Ga2SeS (space group P21/m) was studied in rev-vdW-DF2, where its formation energy from the elements equals -0.64 eV per atom. Within r2SCAN meta-GGA, Sc2YAlN4 (space group Cm) is found to have a directionally averaged hole effective mass (harmonic mean) of 0.497 m_0 and a relative energy E_rel (reference: P4mm ordering) of -42.99 meV atom⁻¹. Within r2SCAN meta-GGA, Nb3Co2NiSi3 (space group #156) is found to have a density of states N(E) averaged over approximately EF ± 0.2 eV of 0.355 states/eV per atom. Within PET-OMAD-S (machine-learned potential), Ga4Al3Sb4As3 (space group #160) is found to have a V/N of 26.1 Å3/atom. PbVO2H (space group #123) was studied in r2SCAN meta-GGA, where its formation energy from the elements equals -1.41 eV per atom. Within DFT (PBEsol), Al8N3As4Sb (space group #156) is found to have a V/N of 18.3 Å3/atom. Within HSE06 hybrid DFT, ScMnGe (space group #139) is found to have a calculated E_gap of 0.00 eV. NbAu2 (space group P6/mmm) (-4.5% biaxial strain in the (11-20) plane) was studied in DFT-LDA, where its density of states N(E) averaged over approximately EF ± 0.2 eV equals 0.326 states/eV per atom.